* monoclinic MoW2Ta (001) surface (#15), film thickness 6.8 Å: r²SCAN+rVV10 E_vac − EF 4.8 eV
* WMo2 (Fmmm), (010) surface, 8.9 Å film: DFT-PBEsol E_vac − EF 4.8 eV